BH3* → BH2* + H* on Ir(211) already carrying 14.6 × 10¹⁴ F adatoms/cm², surface cell area 1.09 nm²; optB88-vdW//rev-vdW-DF2 (remark: the same calculation in rev-vdW-DF2 missed its lab check on clean surfaces' barriers; the layer has a lower arrangement that the search missed; the barrier may be far too high, as the path may not begin at the reactant's lowest pose; the saddle has no imaginary mode on a rigid slab; the layer rearranges into a higher form than its reference, and a lower one may exist; any barrier to entering the layer is left out; the saddle is mainly another motion than the bond's breaking); ETS relative to the gas-phase reactant: -1.17 eV
amorphous In-Ga-Zn-O (In:Ga:Zn = 1:2:1), Ga atom (bonded to 4 O; to 5 O without the defect; 3.40 Å from the defect) at interstitial H (charge -1; as H on metal; nearest metals In at 1.7 Å, Ga at 1.8 Å, Ga at 2.5 Å, Zn at 3.1 Å and Ga at 3.4 Å); HSE06 on r²SCAN geometries (remark: such values missed their lab check; a learned potential made the glass; usually not the lowest form at this charge; includes a lasting rearrangement of the glass); ⁷¹Ga quadrupole coupling C_Q (eQV_zz/h): 19.0 MHz
amorphous SiO2 with 4.1 Si-CH3 per nm², N atom (in NH; bonded to H, and to C and Si of the surface) of reacted atomic N (turned into CH3N (with CH3 from the slab, on Si)), coverage 0.69 per nm²; r²SCAN+rVV10 (remark: one small patch, and a learned potential made the glass; other products may be lower); length of the N–H bond: 1.01 angstrom; r(N_ads–C_surf): 1.39 angstrom; r(N_ads–Si_surf): 1.71 angstrom; height h above the top non-H atom of the adsorbate-free slab: -0.5 angstrom
oxygen-deficient antipolar Pbca ZrO2 with cation fractions of 12.5% Y and 6.25% Ge compensated by vacancies at 3.12% of the oxygen positions, unstressed, disorder represented by a single Zr26Y4Ge2O62 quasirandom cell; LDA (remark: not checked against measurements); minimum pseudocubic lattice parameter: 5.039 angstrom; intermediate edge length of the pseudocubic cell: 5.063 angstrom; longest pseudocubic lattice constant: 5.197 angstrom